DFT results

Compound; Space group; System; Functional; Shortest oxygen-rhodium distance [Å]
cubic Rh; Fm-3m, cubic; pair of substitutional chlorine (replacing rhodium) and interstitial oxygen atoms, 108-site cell, 2.30 Å separation, no common host neighbours, O with 3 Rh neighbours; r2SCAN; 1.89